Calculated properties

LDA predicts that monoclinic In<sub>3</sub>NP<sub>2</sub> (space group Pm) has a calculated gap between filled and empty levels of 0.000 eV.